a-InGaO (In:Ga = 1:5), Ga atom (bonded to 5 O; 3.22 Å from the defect) at interstitial H (charge -1; as a hydroxyl; nearest metals Ga at 2.6 Å, In at 2.7 Å, Ga at 2.8 Å, Ga at 3.1 Å and Ga at 3.2 Å)
functional: r2SCAN
remark: not checked against measurements; a learned potential made the glass; metals trap two of the electrons, and in HSE06 such forms are almost never as stable as charge +1; includes a lasting rearrangement of the glass; without the cell's charged background, about 0.2 eV higher per unit of positive charge; with the core hole its sign may differ
initial-state Ga 1s binding-energy shift (relative to its element's mean in the defect-free film): -0.15 eV
initial-state Ga 1s binding-energy shift (relative to the same atom without the defect): -0.06 eV